gallium vanadium sulfide GaVS4 in Cmmm by GGA-PBEsol (remark: doubtful) -> lattice constant c 3.406 Å, shortest distance from Ga to its first shell of neighbours 2.344 Å
Cu3Sn in P63/mmc, +3% uniaxial strain along [1-100] by r²SCAN (remark: doubtful: the k-mesh, or the interpolation on it, may be too coarse) -> lattice constant c 4.219 Å
GaTaCGe in P3m1, at 1.5 GPa by GGA-PBEsol (remark: doubtful) -> lattice constant c 14.71 Å
ScBN2 in P-6m2 by rVV10 (remark: doubtful) -> lattice constant c 6.733 Å
strontium titanium niobium oxide Sr2TiNbO6 in I4/m, +1% uniaxial strain along [100] by r²SCAN -> lattice constant c 7.957 Å, density 5.422 g/cm³, mean distance to the nearest neighbour 2.129 Å, shortest distance from Sr to its first shell of neighbours 2.703 Å, longest distance from Sr to its first shell of neighbours 2.931 Å, mean transverse strain -0.252 %
magnesium zinc oxide Mg5ZnO6 in P31m, +1% biaxial strain in the (10-10) plane by r²SCAN -> lattice constant c 5.133 Å, density 3.292 g/cm³, mean distance to the nearest neighbour 1.971 Å, shortest distance from Mg to its first shell of neighbours 1.966 Å, longest distance from Mg to its first shell of neighbours 1.989 Å, strain normal to the (10-10) plane -0.971 %
scandium bismuth iron oxide Sc2BiFeO6 in R3, +3% biaxial strain in the (11-20) plane by GGA-PBEsol -> lattice constant c 14.64 Å, density 5.996 g/cm³, mean distance to the nearest neighbour 2.043 Å, shortest distance from Bi to its first shell of neighbours 2.341 Å, longest distance from Bi to its first shell of neighbours 2.405 Å, strain normal to the (11-20) plane -2.687 %
PbBaZr2O6 in P4/mmm, -2% uniaxial strain along [100] by r²SCAN -> lattice constant c 8.401 Å, density 7.140 g/cm³, mean distance to the nearest neighbour 2.246 Å, shortest distance from Zr to its first shell of neighbours 2.051 Å, longest distance from Zr to its first shell of neighbours 2.121 Å, mean transverse strain 0.462 %
Mn-Co compound MnCo7 in P4/mmm, +1.5% uniaxial strain along [100] by GGA-PBEsol -> lattice constant c 6.874 Å, density 9.375 g/cm³, mean distance to the nearest neighbour 2.428 Å, shortest distance from Mn to its first shell of neighbours 2.434 Å, longest distance from Mn to its first shell of neighbours 2.459 Å, mean transverse strain -0.473 %
Cd2Zn3S5 in R3m, -1% biaxial strain in the (11-20) plane by GGA-PBEsol -> lattice constant c 48.05 Å, density 4.565 g/cm³, mean distance to the nearest neighbour 2.347 Å, shortest distance from Zn to its first shell of neighbours 2.303 Å, longest distance from Zn to its first shell of neighbours 2.364 Å, strain normal to the (11-20) plane 1.021 %
Ru-Ni-Cu compound RuNiCu in I4mm, +0.5% uniaxial strain along [100] by GGA-PBE -> lattice constant c 11.03 Å, density 9.999 g/cm³, mean distance to the nearest neighbour 2.546 Å, shortest distance from Cu to its first shell of neighbours 2.565 Å, longest distance from Cu to its first shell of neighbours 2.690 Å, mean transverse strain -0.182 %
lithium silver chloride Li4AgCl5 in R-3m, -1% uniaxial strain along [11-20] by GGA-PBE -> lattice constant c 46.18 Å, density 2.881 g/cm³, mean distance to the nearest neighbour 2.595 Å, shortest distance from Li to its first shell of neighbours 2.569 Å, longest distance from Li to its first shell of neighbours 2.606 Å, mean transverse strain 0.273 %